Crystal; Space group; System; Theory; Remark; Result
SiC; P63mc; selenium occupying the silicon site at a fault with the (4,1) stacking sequence on the (0001) plane, 4H polytype, Zhdanov numbers counted towards the Si face, charge 0, relative to its cubic site in the bulk; r²SCAN (VASP); "not checked against measurements; a lower structure may be missing"; "segregation energy in a cubic-stacked layer 0.3 Å from the fault centre towards the cation face 0.073 eV; segregation energy E_seg (negative if favorable) in locally cubic stacking, 2.2 Å from the fault center on the anion-face side 0.104 eV; E_site at d = 2.8 Å from the fault center (cation-face side, hexagonal layer) 0.153 eV; segregation energy E_seg (negative if favorable) in locally cubic stacking, 4.7 Å from the fault center on the anion-face side -0.007 eV; E_site at d = 10.4 Å from the fault center (cation-face side, hexagonal layer) 0.279 eV"
the gas-phase dissociative ionization e⁻ + C2H3Cl → CH2CCl + H⁺ + 2 e⁻; -; parent molecule: chloroethylene; ωB97M-V//ωB97X-D3(BJ); -; thermochemical threshold at 0 K 18.09 eV
amorphous Ga2O3; -; "O atom (neighbours Ga at 1.86 Å (which has 5 O), Ga at 1.90 Å (4 O), Ga at 1.95 Å (4 O); 2.54 Å from the defect) at interstitial H (charge 0; as H on metal; nearest metals Ga at 1.8 Å, Ga at 2.3 Å, Ga at 2.7 Å, Ga at 3.0 Å and Ga at 3.0 Å)"; HSE06 on r²SCAN geometries; "a learned potential made the glass; this form is never the stable one in HSE06"; "spin-up minus spin-down s-electron count in the atomic PAW sphere 0.005 electrons; p contribution to the atom's net spin in its projector augmented-wave (PAW) sphere 0.037 electrons"
(2×1)-reconstructed Si(100) with each dimer capped by one OH and one H (OH groups all on the same side of the row); -; "reaction O-H* + Ru(EtCp)2 → O-Ru(EtCp)* + EtCpH (Ru(EtCp)2 = bis(ethylcyclopentadienyl)ruthenium) at a full inhibitor layer of (dimethylamino)trimethylsilane (bound by SiMe3(NMe2) + H* → SiC3H9* + C2H7N; 3.4 per nm²), less one molecule per cell,, 1.18 nm² cell"; HSE06-D3(BJ)//r²SCAN+rVV10; not checked against measurements; reaction energy before product desorption, relative to the separated reactants 1.52 eV